An In atom (bonded to 6 O; to 5 O without the defect; 3.98 Å from the defect) at an O vacancy (charge +2; the missing O was bonded to 2 Ga and 1 Zn; nearest metals Ga at 2.1 Å, Ga at 2.7 Å, Zn at 2.7 Å, Ga at 3.4 Å and Zn at 3.9 Å) in InGaZnO4 quenched into the amorphous state at 270 K ps⁻¹ was studied in DFT (r2SCAN) (remark: not checked against measurements; a learned potential made the glass; without the cell's charged background, about 0.2 eV higher per unit of positive charge; with the core hole its sign may differ), where its initial-state In 1s binding-energy shift (relative to its element's mean in the defect-free film) equals -0.24 eV and its initial-state In 1s binding-energy shift (relative to the same atom without the defect) equals -0.19 eV.